Calculated properties

Within r2SCAN, Gd8Ga7BO24 [P-1] is found to have an atomic volume of 11.3 Å³/atom.

Within r2SCAN+rVV10, the (010) surface of Y4GeTe3 [Cmmm] is found to have a surface energy σ of 0.71 J m⁻².

Within r2SCAN, columbite-type SnO2 is found to have a shear elastic modulus of 91 GPa and a Young's modulus of 238 GPa. Measurements on SnO2 (P42/mnm) find a shear modulus of 101.7 GPa and a Young's modulus of 263 GPa (298 K).

Ca2Cd2P3 [C2/m, #12] (elements: metals) was studied in r2SCAN, where its lowest antisite pair formation energy equals 1.61 eV.

Within r2SCAN+rVV10, Ba3BiO [Pm-3m, #221] (remark: with most of the surface rearranged) is found to have an elongation of the equilibrium crystal habit of 1, a Wulff shape flatness of 1, a fractional area of the dominant set of symmetry-equivalent faces on the Wulff polyhedron of 57 %, a mean specific surface energy of the Wulff polyhedron of 0.488 J m⁻², an energy of formation of a 5 nm nanocrystal of -1.632 eV atom⁻¹ and a Wulff shape sphericity Ψ of 0.97.

M'-type ErTaO4 was studied in r2SCAN, where its mass density equals 9.54 g/cm3 and its energy above the convex hull of competing phases equals -69 meV per atom.

Within r2SCAN, the Hf2Al(201) surface [I4/mcm, #140] is found to have a surface energy σ of 2.09 J m⁻².

BiMg3Cr8F48 [P1, #1] was studied in r2SCAN+U+rVV10, where its shear elastic modulus equals 14 GPa and its Young's modulus equals 36 GPa.